Simulation summary

AM05 run on CuSn2 [Pnnm], on the lattice of AuSn2 finished: D(E) averaged from about 0.2 eV below to about 0.2 eV above EF = 0.461 states/eV per atom
MS-PBEl run on TaWSi₂As₂ [P4mm] finished: D(E) averaged from about 0.2 eV below to about 0.2 eV above EF = 0.290 states/eV per atom
r2SCAN+D3(BJ) run on ScZr₂AgCu₂Al₃ [Amm2] finished: D(E) averaged from about 0.2 eV below to about 0.2 eV above EF = 0.473 states/eV per atom
PBEsol run on Y₂Ni₂Ga [Immm], ε_biax = +1.5% in the (001) plane, all other strains zero finished: D(E) averaged from about 0.2 eV below to about 0.2 eV above EF = 0.712 states/eV per atom, strain-induced change in total energy = 5.823 meV per atom, mean in-plane stress σ∥ (positive = tensile) = 3.332 GPa
r2SCAN+SOC run on RhPt₂Ge₂ [P-3m1] finished: D(E) averaged from about 0.2 eV below to about 0.2 eV above EF = 0.525 states/eV per atom
r2SCAN+SOC run on V₂CuC [R-3m] finished: D(E) averaged from about 0.2 eV below to about 0.2 eV above EF = 0.763 states/eV per atom, average Fermi velocity = 2.847 10⁵ m/s
BEEF-vdW run on RhPt₅ [C2/m] finished: D(E) averaged from about 0.2 eV below to about 0.2 eV above EF = 2.003 states/eV per atom
LDA run on CaScNi₂Ga₂ [P-3m1] finished: D(E) averaged from about 0.2 eV below to about 0.2 eV above EF = 0.720 states/eV per atom